Q: What does PBEsol give for anatase TiO<sub>2</sub> (under biaxial strain of -0.5% in the (110) plane)?
A: The strain perpendicular to the (110) plane is 0.547 %.

Task: estimate the PBEsol result for VTiO<sub>4</sub> (space group I-4m2) (under biaxial strain of -1.2% in the (110) plane).
Answer: strain perpendicular to the (110) plane 1.243 %

Task: estimate the r2SCAN result for Ru<sub>2</sub>WNb<sub>2</sub>Ta (space group P4mm) (under biaxial strain of +1.5% in the (110) plane).
Answer: strain perpendicular to the (110) plane -1.538 %

Q: What does PBE give for AlGa<sub>2</sub>NSb<sub>2</sub> (space group I-4m2) (under biaxial strain of -2% in the (110) plane)?
A: The strain perpendicular to the (110) plane is 2.287 %.

Task: estimate the PBE result for α-MoSi2 (space group I4/mmm) (-0.75% biaxial strain in the (110) plane).
Answer: strain perpendicular to the (110) plane 0.261 %

Q: What does PBEsol give for MoGeSi (space group I4mm) (-2.4% biaxial strain in the (110) plane)?
A: The strain perpendicular to the (110) plane is 0.871 %.

Q: What does PBEsol give for Sn<sub>2</sub>Cs<sub>2</sub>Cl<sub>3</sub>Br<sub>3</sub> (space group P4mm) (under biaxial strain of +1.6% in the (110) plane)?
A: The strain perpendicular to the (110) plane is -1.297 %.

Task: estimate the PBEsol result for ordered PbS<sub>0.2</sub>Se<sub>0.8</sub> (space group I4/mmm) (under biaxial strain of -2.25% in the (110) plane).
Answer: strain perpendicular to the (110) plane 0.351 %

Q: What does PBE give for ZnCuS<sub>2</sub> (space group P-4m2) (under biaxial strain of +2% in the (110) plane)?
A: The strain perpendicular to the (110) plane is -2.829 %.

Q: What does LDA give for ordered PbS<sub>0.5</sub>Se<sub>0.5</sub> (space group P4/mmm) (under biaxial strain of +2.4% in the (110) plane)?
A: The strain perpendicular to the (110) plane is -0.403 %.

Task: estimate the PBE result for RuHfSr<sub>2</sub>O<sub>6</sub> (space group P4/mmm) (under biaxial strain of -3% in the (110) plane).
Answer: strain perpendicular to the (110) plane 1.674 %

Task: estimate the PBEsol result for GaIn<sub>2</sub>P<sub>3</sub> (space group I-4m2) (under biaxial strain of -3% in the (110) plane).
Answer: strain perpendicular to the (110) plane 3.088 %

Q: What does PBEsol give for AlIrRuTi (space group P4mm) (under biaxial strain of +3.6% in the (110) plane)?
A: The strain perpendicular to the (110) plane is -2.575 %.

Task: estimate the PBE result for KInTe2 (space group I4/mcm) (+3% biaxial strain in the (110) plane).
Answer: strain perpendicular to the (110) plane -1.526 %

Task: estimate the PBE result for ordered Hg<sub>0.8</sub>Zn<sub>0.2</sub>Te (space group I-4m2) (under biaxial strain of +1.5% in the (110) plane).
Answer: strain perpendicular to the (110) plane -1.959 %

Task: estimate the PBE result for ordered Sn<sub>0.25</sub>Si<sub>0.75</sub> (space group P-4m2) (under biaxial strain of -1% in the (110) plane).
Answer: strain perpendicular to the (110) plane 0.798 %

Q: What does PBEsol give for EuZn2Ge2 (space group P4/nmm) (+4.5% biaxial strain in the (110) plane)?
A: The strain perpendicular to the (110) plane is -2.828 %.

Q: What does PBEsol give for AgNaCl<sub>2</sub> (space group P4/mmm) (under biaxial strain of +1.6% in the (110) plane)?
A: The strain perpendicular to the (110) plane is -1.249 %.

Q: What does PBE give for NbRuBa<sub>2</sub>O<sub>6</sub> (space group P4/mmm) (under biaxial strain of +1.6% in the (110) plane)?
A: The strain perpendicular to the (110) plane is -1.066 %.

Q: What does PBE give for CdZn4S5 (space group I-4m2) (+2% biaxial strain in the (110) plane)?
A: The strain perpendicular to the (110) plane is -2.480 %.

Q: What does PBEsol give for TiZrBa<sub>2</sub>O<sub>6</sub> (space group P4mm) (under biaxial strain of -1% in the (110) plane)?
A: The strain perpendicular to the (110) plane is 0.657 %.

Q: What does PBEsol give for Al<sub>5</sub>In<sub>2</sub>As<sub>7</sub> (space group I-4m2) (under biaxial strain of -1.5% in the (110) plane)?
A: The strain perpendicular to the (110) plane is 1.526 %.

Q: What does PBEsol give for NiLaBN (space group P4/nmm) (under biaxial strain of +1.6% in the (110) plane)?
A: The strain perpendicular to the (110) plane is -1.113 %.

Task: estimate the r2SCAN result for D023 Al<sub>3</sub>Hf (space group I4/mmm) (under biaxial strain of +2% in the (110) plane).
Answer: strain perpendicular to the (110) plane -0.629 %

Q: What does PBE give for ordered Mg<sub>0.5</sub>Zn<sub>0.5</sub>O (space group P-4m2) (under biaxial strain of -1.6% in the (110) plane)?
A: The strain perpendicular to the (110) plane is 2.182 %.

Task: estimate the PBEsol result for NiPtFe<sub>6</sub> (space group P4/mmm) (under biaxial strain of -0.75% in the (110) plane).
Answer: strain perpendicular to the (110) plane 1.024 %

Q: What does PBE give for BaSrTiRuO6 (space group P4mm) (-0.75% biaxial strain in the (110) plane)?
A: The strain perpendicular to the (110) plane is 0.514 %.

Task: estimate the PBEsol result for tetragonal TiPbO<sub>3</sub> (under biaxial strain of +2% in the (110) plane).
Answer: strain perpendicular to the (110) plane -1.025 %

Task: estimate the PBE result for Ti<sub>2</sub>Zr<sub>2</sub>HfN<sub>5</sub> (space group I4/mmm) (under biaxial strain of -2.4% in the (110) plane).
Answer: strain perpendicular to the (110) plane 1.143 %

Q: What does r2SCAN give for RhLaGe<sub>3</sub> (space group I4mm) (under biaxial strain of -3% in the (110) plane)?
A: The strain perpendicular to the (110) plane is 2.891 %.

Task: estimate the r2SCAN result for LiMnVF6 (space group P42nm) (-0.75% biaxial strain in the (110) plane).
Answer: strain perpendicular to the (110) plane 0.498 %

Task: estimate the PBEsol result for BaFe2PAs (space group I4mm) (-3% biaxial strain in the (110) plane).
Answer: strain perpendicular to the (110) plane 1.700 %